Computed values

With HSE06, we obtain for the (110) facet of plutonium (Pu) (space group Fddd, #70) (10.3 Å thick layer) an E_vac − E_F of 3.23 eV.
Calculations on a (10-11) film of Pt2Sn5 (about 8 Å thick) with HSE06 yield an E_vac − E_F of 4.28 eV.
Calculations on a thin film exposing the (010) face of Mo2Nb3Ru (thickness ≈ 14 Å, indexed as {110} in the underlying cubic cell, Ag substituted for the outermost Ru) with HSE06 yield an E_vac − E_F of 4.48 eV.
With PBEsol, we obtain for a thin film exposing the (001) face of Au2Cu2PdZn2 (~12 Å thick, indexed on the ordered crystal's axes, outermost Au replaced by Cd) an E_vac − E_F of 4.10 eV.
With MS-PBEl, we obtain for the (100) surface of NdNi2P2 (space group I4/mmm) (3.9 Å film) an E_vac − E_F of 3.41 eV.
Calculations on the perovskite sodium iron trifluoride (100) surface (8.5 Å thick layer) with WC yield an E_vac − E_F of 3.42 eV.
Calculations on a thin film exposing the (110) face of RhTi2W (ca. 9 Å thick) with r2SCAN yield an E_vac − E_F of 4.48 eV.
With optB88-vdW, we obtain for the (11-20) surface of VMoC (space group P3m1) (7.4 Å film) an E_vac − E_F of 3.84 eV.
Calculations on the (100) surface of TiSi (space group Cmmm) (9.0 Å film) with rVV10 yield an E_vac − E_F of 4.13 eV.
Calculations on the N6YZr5 (010) surface (space group C2/m, #12) (9.7 Å thick layer) with PBEsol yield an E_vac − E_F of 2.85 eV.
With PBEsol, we obtain for the (010) surface of Ti2WCo3Ge3 (space group Amm2) (15.7 Å film) an E_vac − E_F of 4.04 eV.
Calculations on a thin film exposing the (11-20) face of BaPPd (~8 Å thick, indexed on the ordered crystal's axes, outermost Ba replaced by La) with BEEF-vdW yield an E_vac − E_F of 4.00 eV.
With r2SCAN, we obtain for the CuSr2 (101) surface (space group I4/mcm, #140) (7.7 Å thick layer) an E_vac − E_F of 2.49 eV.
Calculations on the (100) surface of CuAsSe (space group Pnma) (5.8 Å film) with PBEsol yield an E_vac − E_F of 4.39 eV.
With v2-sregTM, we obtain for a thin film exposing the (101) face of CuInSn (thickness ≈ 11 Å, indexed as {111} in the underlying cubic cell, Pd substituted for the outermost In) an E_vac − E_F of 4.43 eV.
With r2SCAN, we obtain for the (11-20) surface of CaZnGe (space group P63/mmc) (6.4 Å film) an E_vac − E_F of 4.11 eV.
Calculations on the BNU (100) surface (space group Cmcm, #63) (3.5 Å thick layer) with PBEsol+SOC yield an E_vac − E_F of 3.29 eV.
Calculations on the (100) surface of MgLaCuGa2 (space group I-4m2) (6.4 Å film) with HSE06 yield an E_vac − E_F of 3.39 eV.
Calculations on the (010) surface of YScMn2CSi2 (space group Cm) (9.2 Å film) with HSE06 (remark: doubtful) yield an E_vac − E_F of 3.79 eV.
Calculations on a (100) film of NbRh5 (about 8 Å thick, with Hf for the outermost Nb) with HSE06 yield an E_vac − E_F of 4.60 eV.
Calculations on the Ga3Ge2IrMg3 (10-10) surface (space group P-62m, #189) (5.9 Å thick layer) with r2SCAN yield an E_vac − E_F of 4.30 eV.
With HSE06, we obtain for the IrMgP (100) surface (space group Pnma, #62) (12.7 Å thick layer) an E_vac − E_F of 4.42 eV.
With PBEsol, we obtain for a thin film exposing the (11-20) face of Al2Ge2La (ca. 8 Å thick) an E_vac − E_F of 3.68 eV.
With r2SCAN+SOC, we obtain for the CuGeSr (11-20) surface (space group P63/mmc, #194) (4.1 Å thick layer) an E_vac − E_F of 3.25 eV.